Simulation summary

Crystal & Case & Method & Remark & Total lanthanum spin population [electrons] & Total nitrogen spin population [electrons] & Total oxygen spin population [electrons] & Total silicon spin population [electrons] \\
\hline
A-type lanthanum sesquioxide & Si-N pair (Si$_{La}$–N$_{O}$), -1 charge state, spin-1/2, at the O site with 4 La neighbors at an average distance of 2.39 Å, near-C1 symmetry & r2SCAN on HSE06 geometries & this charge is never the stable one; the cell is far too small for this state & 0.56 & 0.00 & 0.43 & 0.00 \\